mBEEF gives a 2D form of strontium iodide (R-3m, no. 166) (3 layers) a calculated band gap of 4.8 eV.
MACE-MPA-0 (machine-learned potential) gives the (110) surface of ScNiAl4 (P21/m, no. 11) (3.8 Å film) a surface energy of 1.5 J/m².
r²SCAN gives a C dopant on an O site in Ba2LaRuO6 (R-3, no. 148) (1 in 18) (remark: not the ground state) a substitution energy of 5.8 eV.
r2SCAN+rVV10 gives the (010) surface of laurionite-type HPbOI (8.3 Å film) (remark: doubtful: it includes the strain energy of another functional's geometry) a surface energy of 0.4 J/m².
PET-OMat-S (machine-learned potential) predicts that the (110) surface of Au4Ag3Al (P4/mmm, no. 123) (8.4 Å film) has a surface energy of 0.8 J/m².
r²SCAN predicts that the (110) surface of Hf2Pt2GaBi (I-42d, no. 122) (6.7 Å film) has a work function of 4.2 eV.
vdW-DF3-opt1 predicts that the (110) surface of Sr3Cu2Ge3 (Cmcm, no. 63) (7.9 Å film) has a density of states within about 0.2 eV of the Fermi level of 0.788 states/eV per atom.
PET-OMat-S (machine-learned potential) gives a Mg dopant on a Ti site in titanium disulfide (P-3m1, no. 164) (1 in 9) (remark: doubtful: it includes the strain energy of another functional's geometry) a substitution energy of 2.7 eV.